Computed values

- ZrTi2Ga4 (No. 139), r2SCAN-optimized geometry: LAK + Boltzmann transport with a constant mean free path (remark: the same calculation in r2SCAN missed its lab check; so anisotropic that a polycrystal's value can lie far from the mean) apparent carrier conc. n_Hall at 295 K (from magnitude of avg. RH) 2.48 ×10²² cm⁻³, Hall mobility at 295 K normalized to a 1 nm mean free path 1.87 cm² V⁻¹ s⁻¹
- B13C2 (R-3m), r2SCAN structure: LAK + Boltzmann transport with a constant mean free path (remark: the same calculation in r2SCAN missed its lab check) apparent carrier conc. n_Hall at 295 K (from magnitude of avg. RH) 4.09 ×10²² cm⁻³, Hall mobility at 295 K normalized to a 1 nm mean free path 0.837 cm² V⁻¹ s⁻¹
- Ni2TiSn (Fm-3m), r2SCAN structure: r²SCAN + SOC + Boltzmann transport with a constant mean free path (remark: the same calculation in r2SCAN missed its lab check; the lattice has imaginary phonons at 295 K in one or more functionals) apparent carrier conc. n_Hall at 295 K (from magnitude of avg. RH) 2.07 ×10²² cm⁻³, Hall mobility at 295 K normalized to a 1 nm mean free path 2.33 cm² V⁻¹ s⁻¹
- rock-salt LaSe (Fm-3m), r2SCAN structure: r²SCAN + Boltzmann transport with a constant mean free path (remark: this method missed its lab check; without dispersion, so weakly bound layers or chains may lie too far apart) apparent carrier conc. n_Hall at 295 K (from magnitude of avg. RH) 2.18 ×10²² cm⁻³, Hall mobility at 295 K normalized to a 1 nm mean free path 2.33 cm² V⁻¹ s⁻¹